Crystal & Symmetry & System & Method & Remark & Formation enthalpy [eV] \\
\hline
Al$_3$GaP$_4$ (aluminum gallium phosphide) & P$\bar{4}$3m, No. 215 & neutral Vac$_{P}$, 32-atom supercell, referenced to the pure elements & PW91 & doubtful: it includes the strain energy of another functional's geometry & 3.92 \\
VMn & Pm-3m & neutral V vacancy, 32-atom cell, Mn-rich & DFT-LDA & - & 3.37 \\
MgZn$_7$O$_8$ (magnesium zinc oxide) & Pm, No. 6 & neutral Vac$_{O}$ (site 3 of 8), 32-atom supercell, referenced to the pure elements & PBE+D3(BJ) & doubtful: it includes the strain energy of another functional's geometry & 3.88 \\
Sn$_2$Ge$_2$SSe$_3$ & R3m, No. 160 & neutral S$_{Sn}$ (next to 3 Se), 32-atom supercell, referenced to the pure elements & DFT (PBEsol) & doubtful: it includes the strain energy of another functional's geometry & 1.88 \\